{"formula": "clean copper (100) surface", "case": "reaction MoO2Cl2 → MoO2Cl* + Cl* (dissociative adsorption), surface supercell of 1.01 nm²", "xc": "RPBE//r2SCAN+rVV10", "remark": "r2SCAN+rVV10 missed its lab check on barriers", "transition-state energy relative to the adsorbed state [eV]": 0.15, "transition state energy with respect to the isolated reactants [eV]": 0.18, "reverse barrier [eV]": 0.15}
{"formula": "a-HfO2 slab with 6.7 surface OH per nm²", "case": "reaction MoCl5 → MoCl4* + Cl* at a full inhibitor layer of ethanol (bound by EtOH + OH* → C2H5O* + H2O; 5.9 per nm²), supercell area of 1.19 nm²", "xc": "HSE06-D3(BJ)//r2SCAN+rVV10", "remark": "not checked against measurements; from a constrained structure, not a true saddle; its electronic state is in doubt; one patch of a glass that a learned potential made", "ΔE‡ (from the adsorbed state) [eV]": 1.02}
{"formula": "clean (110) surface of tungsten", "case": "reaction SiMe2(nOct)(NMe2) → C12H28NSi* + H* (by C-H scission; SiMe2(nOct)(NMe2) = (dimethylamino)dimethyl(octyl)silane), supercell area of 1.48 nm²", "xc": "optB88-vdW//r2SCAN+rVV10", "remark": "r2SCAN+rVV10 missed its lab check on barriers; crowded by its periodic images", "ΔE‡ (from the adsorbed state) [eV]": 0.42, "TS energy relative to separated reactants [eV]": -1.64}
{"formula": "clean (100)-oriented TiN surface", "case": "reaction [C4H7O]* + Ru(PhEt)(Et-chd) → [C4H7O]Ru(PhEt)* + Et-chd (Ru(PhEt)(Et-chd) = (1-ethyl-1,4-cyclohexadiene)(ethylbenzene)ruthenium) at a full inhibitor layer of butanal (bound by butanal → C4H7O* + ½ H2; 5.6 per nm²), supercell area of 1.78 nm²", "xc": "r2SCAN+rVV10", "remark": "not checked against measurements; from a constrained structure, not a true saddle; its electronic state is in doubt", "ΔE‡ (from the adsorbed state) [eV]": 5.08}
{"formula": "amorphous SiO2 with 4.1 Si-CH3 per nm²", "case": "etch step (*O)3Si(CH3) + HF(g) + H2O(g) → (*O)3SiF + CH4(g) + H2O(g) (HF replacing CH3, with H2O as the proton's relay), site with one Si atom initially bonded to three O (1.62, 1.64, 1.67 Å) and one C (1.85 Å), 1.45 nm² surface cell", "xc": "rev-vdW-DF2//r2SCAN+rVV10", "remark": "r2SCAN+rVV10 missed its lab check on barriers; a lower path may exist; may include the release of crowding strain; one patch of a glass that a learned potential made; one site of one small amorphous model", "ΔE‡ relative to the adsorbed state [eV]": 2.23, "TS energy relative to separated reactants [eV]": 1.30, "reverse reaction barrier with the products still adsorbed [eV]": 3.22}
{"formula": "Si(100)-(2×1), with one H on each dimer atom", "case": "reaction Si-H* + Ru(cymene)(chd) → Si-Ru(chd)(cymene·H)* (Ru(cymene)(chd) = (1,3-cyclohexadiene)(p-cymene)ruthenium), 1.18 nm² cell", "xc": "rev-vdW-DF2//r2SCAN+rVV10", "remark": "r2SCAN+rVV10 missed its lab check on barriers; a higher saddle may lie on the way; a lower path may exist; crowded by its periodic images", "ΔE‡ (from the adsorbed state) [eV]": 1.09}
{"formula": "clean (0001) surface of ruthenium", "case": "reaction C3H7O* → C3H6 + O* + H* at a full inhibitor layer of isopropanol (bound by iPrOH → C3H7O* + ½ H2; 3.8 per nm²), supercell area of 1.57 nm²", "xc": "optB88-vdW//r2SCAN+rVV10", "remark": "r2SCAN+rVV10 missed its lab check on layers' densities and losses; the saddle may be that of another motion", "activation barrier [eV]": 1.11}
{"formula": "(010)-oriented β-Ga2O3 with a hydroxylated surface, 5.8 terminal and 5.8 bridge-bonded OH per nm²", "case": "reaction O-H* + InCl3 → O-InCl2* + HCl (first ligand exchange), surface supercell of 1.37 nm²", "xc": "RPBE//r2SCAN+rVV10", "remark": "r2SCAN+rVV10 missed its lab check on barriers; no saddle was found", "transition-state energy relative to the adsorbed state [eV]": 0.82}